DFT results

crystal	space group	case	method	remark	result
SiH3SiH2SiH2 adsorbed on silicon-terminated C54-TiSi2(111) after deposition of 8.8 at./nm² of silicon	-	slab cell with a surface area of 1.36 nm²	rev-vdW-DF2	-	shortest bond from adsorbate Si to surface Si 2.35 Å; longest Si-H bond length within the adsorbate 1.50 Å; Si-Si bond length within the adsorbate 2.35 Å
O + Rb system (two neutral atoms in free space)	-	lowest-energy electronic solution found, classical scattering integral over the repulsive part of the pair potential, energy as E_CM	scalar-relativistic MP2	not checked against measurements	momentum-transfer cross section (at 100 eV) 2.62 Å²; momentum-transfer cross section (at 300 eV) 1.59 Å²; momentum-transfer cross section (at 1000 eV) 0.756 Å²; momentum-transfer cross section (at 3000 eV) 0.335 Å²
MoSSe/WSe2 heterobilayer with AbA CaC stacking (MoSSe on top, S-Mo-Se from bottom to top)	-	atomic planes listed from the bottom, A/B/C for anions, layers strained to share one in-plane unit cell	r2SCAN+rVV10	not checked against measurements	valence band maximum relative to the vacuum above (at K) -4.631 eV; share of the valence band maximum on layer 1 from the bottom 99 %; share of the valence band maximum on layer 2 from the bottom 1 %; conduction band minimum relative to the vacuum above (at K) -3.999 eV; share of the conduction band minimum on layer 1 from the bottom 0.00 %; share of the conduction band minimum on layer 2 from the bottom 100 %
CH3C(O)NCH2/Rh(111) adsorption system	-	-	rev-vdW-DF2	this method missed its lab check on binding energies	harmonic free energy of adsorption at 10 Pa (200 °C) -0.98 eV; harmonic free energy of adsorption at 10 Pa (300 °C) -0.67 eV; harmonic free energy of adsorption at 10 Pa (400 °C) -0.37 eV
gas-phase dissociative ionization e⁻ + InH2(iPr) → InH(iPr)⁺ + H + 2 e⁻	-	-	B2GP-PLYP-D3(BJ)//ωB97X-D3(BJ)	not checked against measurements	thermochemical threshold energy at 0 K 8.86 eV
amorphous InGaZnO4 generated with a cooling rate of 3 K/ps	-	In atom (neighbours O at 2.06, 2.07, 2.17, 2.21 and 2.49 Å; nearest metal Zn at 3.09 Å; 2.6 Å from the defect) at an O vacancy (charge +1; the missing O was bonded to 2 In, 1 Ga and 1 Zn; nearest metals Ga at 1.5 Å, Zn at 2.0 Å, In at 2.1 Å, In at 2.6 Å and Zn at 3.3 Å)	LAK on r2SCAN geometries	not checked against measurements; a learned potential made the glass; the isotropic part lacks core polarization; this form is never the stable one in HSE06	isotropic ¹¹⁵In hyperfine coupling 35.9 MHz; principal ¹¹⁵In hyperfine value (smallest in size) 32.3 MHz; principal ¹¹⁵In hyperfine value (middle in size) 34.0 MHz; principal ¹¹⁵In hyperfine value (largest in size) 41.5 MHz
Br/Al(110) with 17.8 Br atoms nm⁻² adsorbed on the originally clean surface	-	removal of one surface atom as AlBr2(g), 0.90 nm² slab cell	rev-vdW-DF2//r2SCAN+rVV10	not checked against measurements; a rebuilt layer, which a real surface needn't reach; an upper bound	removal energy (at the easiest site found, with any ligands taken from the surface) 1.06 eV
conversion of adsorbed Mo(NH)F2 to adsorbed Mo(HF)NF on Mo/N-terminated β-Mo2N(001)	-	-	harmonic transition-state theory on optB88-vdW//rev-vdW-DF2	the same calculation in rev-vdW-DF2 missed its lab check on barriers; no saddle, and the path may rise further	log10 of the forward rate constant in s⁻¹ (200 °C) -5.0; log10 of the forward rate constant in s⁻¹ (300 °C) -1.6; log10 of the forward rate constant in s⁻¹ (400 °C) 0.7
HfSn	P213	r2SCAN-relaxed structure	PBEsol + Boltzmann transport with a constant mean free path	the same calculation in r2SCAN missed its lab check; the lattice has imaginary phonons at 295 K in one or more functionals	apparent carrier density from the size of the mean Hall coefficient at 295 K 2.89 ×10²² cm⁻³; Hall mobility at 295 K per nm of mean free path 1.38 cm²/(V s)
Pt2Al3	P-3m1	platinum interstitial	r2SCAN + dilute-defect thermodynamics	not checked against measurements	effective formation energy at low temperature (stoichiometric crystal) 1.49 eV
a-SiCN:H with 39 at.% H (modeled as Si36N22C28H54)	-	reaction Si-CH3 + HF → Si-F + CH4 of one molecule with one Si-CH3 bond, for a single Si–C bond of 1.87 Å chosen as representative, the attacked Si having 1 H and 3 C nearest neighbours and the leaving C having 3 H and 1 Si, at 105°, 113° and 114° to the bond	r2SCAN on r2SCAN+rVV10 geometries	not checked against measurements; the glass is a bond-switching model	energy of the molecule beside the bond before it reacts (relative to the free gas and the empty glass) -0.46 eV
HfO2(-111) (monoclinic, hydroxylated, 2.3 terminal OH nm⁻² + 2.3 bridging OH nm⁻²)	-	surface O atom (bonded to 2 Hf, and to C of the adsorbate; 0.5 Å below the adsorbate-free surface's top heavy atom) beside intact adsorbed hexafluoroacetylacetone (enol), θ = 0.76 nm⁻²	HSE06 ΔSCF on r2SCAN+rVV10 geometries	its lab check passed, but had no case like this; at best metastable, as a reacted form is lower; a bond of the surface opens	core-level O 1s binding energy (from the vacuum level of the adsorbate-free surface, calibrated to one measured line) 537.07 eV; core-level O 1s binding-energy shift (relative to the substrate's own line) 1.87 eV
Al at the Σ7(321)[-111] symmetric tilt GB in fcc Cu	-	1.05 solute atoms/nm²	RPBE	the same calculation in r2SCAN missed its lab check	segregation energy from its most stable site in bulk Cu (negative if bound) (most stable site) -0.07 eV
gas-phase ligand-exchange reaction Rh(CH2CHCH2)3 + SiH2Cl2 → Rh(CH2CHCH2)2Cl + SiH2ClCH2CHCH2	-	-	ωB97M-V//ωB97X-D3(BJ)	not checked against measurements	reaction enthalpy at 298 K 43.9 kJ/mol; Gibbs energy of reaction at 100 °C and 1 bar 28.3 kJ/mol; Gibbs energy of reaction at 200 °C and 1 bar 25.3 kJ/mol; Gibbs energy of reaction at 300 °C and 1 bar 22.4 kJ/mol; Gibbs energy of reaction at 400 °C and 1 bar 19.8 kJ/mol
2H-WSe2	-	magnesium replacing tungsten	DD-RSH-CAM	-	distance from the Mg atom to its nearest neighbour, Se (charge 0) 2.60 Å; displacement of the Mg atom from the lattice site (charge 0) 0.06 Å; distance from the Mg atom to its nearest neighbour, Se (charge -1) 2.60 Å; displacement of the Mg atom from the lattice site (charge -1) 0.04 Å
free-standing 1T-PtS2 monolayer with S at the Pt site	-	-	rev-vdW-DF2	such values missed their lab check	transition level above valence band (+2/+1) -0.83 eV; transition level below conduction band (+2/+1) 2.59 eV; transition level relative to the vacuum level (+2/+1) -7.39 eV; transition level above valence band (+1/0) 0.30 eV; transition level below conduction band (+1/0) 1.46 eV; transition level relative to the vacuum level (+1/0) -6.26 eV
free-standing puckered SnS ML with S at one Sn site	-	-	r2SCAN+rVV10	the same atoms are lower as another defect; an unsure charge correction; such values missed their lab check	transition level above valence band (0/-2) 0.77 eV; transition level below conduction band (0/-2) 1.10 eV; transition level relative to the vacuum level (0/-2) -4.18 eV
amorphous InGaO_x (In/Ga = 3/1)	-	Ga atom (neighbours O at 1.84, 1.85 and 1.89 Å; H at 1.59 Å; nearest metal In at 2.99 Å; 1.59 Å from the defect) at an O vacancy holding one H (charge +1; as H on metal; the missing O was bonded to 3 In and 1 Ga; nearest metals Ga at 1.8 Å, In at 2.3 Å, In at 2.4 Å, In at 2.8 Å and In at 3.7 Å)	r2SCAN ΔSCF	not checked against measurements; a learned potential made the glass; without the cell's charged background, about 0.2 eV higher per unit of positive charge	core-level Ga 2p binding-energy shift (relative to its element's mean in the defect-free film) 0.32 eV
wurtzite CdSe	-	arsenic replacing selenium	r2SCAN+rVV10	this charge state isn't settled	local moment on the As atom (charge 0, in its PAW sphere) 0.22 μB
chlorine-on-oxygen substitutional defect in amorphous indium-gallium-zinc oxide (In:Ga:Zn molar ratio of 2:1:2)	-	O site with Zn–O = 1.98 Å and In–O = 2.08, 2.09 Å before defect formation, E_F = E_CBM, chemical potentials from ½Cl2 and ½O2	HSE06	a learned potential made the glass; not checked against measurements; one site in one model; the ion has left its site, so it's more like an interstitial near a neutral vacancy	formation energy (charge -1) 2.13 eV
near-interfacial V_O in an amorphous HfO2/Al2O3 bilayer, both layers amorphous	-	layer: amorphous Al2O3, distance from interface 2: 1.9 Å, bonded atoms: 3 Al + 1 Hf	HSE06	one site in one model	net spin moment (charge state 0) 0.00 μB; shortest distance across the vacancy, Al-Al (charge state 0) 2.49 Å
4H-SiC (P63mc) with P on 2.78% of the Si sites (1.3×10²¹ cm⁻³)	-	periodic array of neutral dopants, site beside 4 C (quasi-cubic), at the undoped r2SCAN lattice, site symmetry 3m, no spin-orbit coupling	TASK on r2SCAN geometries	the same calculation in HSE06 missed its lab check; another form is close in energy, and other methods may prefer it; the Fermi level is uncertain	Fermi level above the valence band edge 3.327 eV
Si dangling bond with two Si and one O back bonds near the Si(001)/Al2O3 interface	-	0.6 Å into the Si from interface 1, the upper (001) face of Si against Al2O3, total charge 0, reaction: Si-H → bare Si + H in a nearby bond	HSE06 + transition-state theory with a kT/h prefactor	one path at one site in one model; this method missed its lab check	log10 of the zero-point-corrected forward rate per second (at 125 °C) -23.2; log10 of the zero-point-corrected forward rate per second (at 400 °C) -8.2; log10 of the zero-point-corrected reverse rate per second (at 125 °C) 3.8; log10 of the zero-point-corrected reverse rate per second (at 400 °C) 7.8
surface reaction cyclo[C(CH)CCCHCH]* → CHC(C)CHCHC* on a NiSi2(111) surface terminated by Si	-	-	r2SCAN+rVV10//rev-vdW-DF2	not checked against measurements; the surface itself rearranges	reaction energy (each species adsorbed separately) 0.88 eV
rearranged form of amorphous Al2O3 with OH, after replacing 0.9 OH per nm² by Cl	-	reaction OH(surface) + HCl(g) → Cl(surface) + H2O(g), 1.11 nm² cell	rev-vdW-DF2//r2SCAN+rVV10	not checked against measurements; one patch of a glass that a learned potential made	mean reaction energy (from zero up to this coverage) -0.34 eV
CrGa4	Im-3m	r2SCAN-relaxed structure	LAK	-	mean Fermi velocity 4.83 ×10⁵ m/s
InN	P63mc	interstitial sodium atom at an I₂-type stacking fault on (0001), q = +1	PBEsol on r2SCAN geometries	not checked against measurements	segregation energy (on the lowest site in the fault, negative if bound, from the side of the polar fault on which the guest's energy is lower) 0.286 eV; segregation energy (on the lowest site near the fault, negative if bound, from the side of the polar fault on which the guest's energy is lower) 0.002 eV
diamond cubic Si	-	indium-vacancy pair (In_{Si}–V_{Si}), charge 0, spin 1/2, about C2h symmetry, nucleus: Si with 4 Si at 2.35 to 2.36 Å, 3.91 Å from the atom with the most spin, mean of 4 alike	PBEsol on HSE06 geometries	sensitive to the k-mesh	net spin on the atom (in its Voronoi cell) 0.018 electrons
clean W(110)	-	MoCl5 adsorbed on a full inhibitor layer of 1,2-ethanedithiol (bound by ethanedithiol → C2H4* + 2 S* + H2; 2.0 per nm²), less one molecule per cell,, surface cell area 1.48 nm², p = 10 Pa	transition-state theory on r2SCAN+rVV10	not checked against measurements; the inhibitors move aside, over an unknown barrier; with estimated vibrations	log10 of the equilibrium fractional coverage by the intact molecule, ignoring reactions (400 °C) 0.0
gas-phase reaction Ti(NHMe)(NMe2)3 → TiH(NMe2)3 + HN=CH2	-	-	transition-state theory on ωB97M(2)//PBE0-D3(BJ)	not checked against measurements	log10 of the high-pressure rate constant in s⁻¹ (200 °C) -10.3; log10 of the high-pressure rate constant in s⁻¹ (300 °C) -6.2; log10 of the high-pressure rate constant in s⁻¹ (400 °C) -3.4
butanal adsorbed on amorphous SiO2 with 4.1 OH per nm²	-	coverage 0.69 per nm², reacted: its O on 1 Si, 1 of its C on 1 O, inserted into a surface bond, and in the surface 1 Si-O bond opened	HSE06-D3//r2SCAN+rVV10	the same calculation in r2SCAN+rVV10 missed its lab check; one small patch, and a learned potential made the glass; the surface is metastable, as it has a lower form; other products may be lower	reactive adsorption energy from the gas (negative if exothermic) -1.59 eV
electron-impact fragmentation of AlH3(C2H4) gas into the anion AlH3⁻ and the cation C2H4⁺	-	-	PBE0-D3(BJ)//ωB97X-D3(BJ)	not checked against measurements	thermochemical threshold energy at 0 K 10.22 eV